Rh(111) (clean surface), F atom (bonded to 3 Rh of the surface) of the adsorbed product of the step WF6 → WF5* + F*, surface coverage 1.01 nm⁻² by RPBE ΔSCF on r²SCAN+rVV10 geometries (remark: its lab check passed, but had no case like this; the product may have lower forms) => F 1s binding energy (referenced to the Fermi level, calibrated to one measured line) 682.65 eV
chlorinated monoclinic HfO2(-111), with 2.3 terminal Cl and 6.9 bridging Cl per nm², F atom (bonded to 2 Hf of the surface) of reacted HF (split into F (on Hf) and H (on Cl)), coverage 0.76 per nm² by HSE06 ΔSCF on r²SCAN+rVV10 geometries (remark: its lab check passed, but had no case like this; other products may be lower) => F 1s BE (vs. E_vac of the adsorbate-free surface, one-point calibration to experiment) 691.17 eV
HfO₂ on (001) germanium, added F atom (bonded to 1 Ge at 1.82 Å and 1 Hf at 2.43 Å with an angle of 156°; 0.7 Å into the amorphous HfO2 from the interface) at a Ge dangling bond (backed by three Ge) with added F (charge 0; at the interface) in a stack by PBEsol ΔSCF on HSE06 geometries (remark: atoms' shifts narrowly missed their lab check; one small model of the interface) => F 1s peak position in binding energy (zero at the Ge VBM, one-point experimental calibration) 685.06 eV
clean C54 TiSi₂(001) surface, F atom (in F4Ta; bonded to Ta; one of 2 alike) of reacted TaF5 (split into F4Ta (on Si and Ti) and F (on Ti)), surface coverage 0.64 nm⁻² by PBEsol ΔSCF on r²SCAN+rVV10 geometries (remark: its lab check passed, but had no case like this; the thin slab distorts; the surface is metastable, as it has a lower form; other products may be lower) => F 1s binding energy (referenced to the Fermi level, calibrated to one measured line) 684.64 eV
Si(100)-(2×1), with one NH2 and one H on each dimer, and every NH2 on the same side of the row, F atom (bonded to Si; 0.1 Å above the adsorbate-free surface's top heavy atom; one of 3 alike) of intact adsorbed SiF4, coverage 0.85 per nm² by HSE06 ΔSCF on r²SCAN+rVV10 geometries (remark: its lab check passed, but had no case like this) => F 1s BE (vs. E_vac of the adsorbate-free surface, one-point calibration to experiment) 690.69 eV
clean MgO(100) surface, F atom (bonded to 5 Mg of the surface) of reacted hexafluorobutadiene (split into C4F5 (on Mg and O) and F (on Mg)), surface coverage 0.71 nm⁻² by PBEsol ΔSCF on r²SCAN+rVV10 geometries (remark: its lab check passed, but had no case like this; other products may be lower) => F 1s BE (vs. E_vac of the adsorbate-free surface, one-point calibration to experiment) 690.25 eV
SiO₂ on (110) silicon, added F atom (bonded to 1 Si at 1.57 Å; 4.8 Å into the amorphous SiO2 from the interface) at a Si dangling bond (backed by three O) with added F (charge 0; 4.6 Å into the amorphous SiO2 from the interface) in a stack by PBEsol ΔSCF on HSE06 geometries (remark: atoms' shifts narrowly missed their lab check; one small model of the interface) => F 1s peak position in binding energy (zero at the Si VBM, one-point experimental calibration) 686.53 eV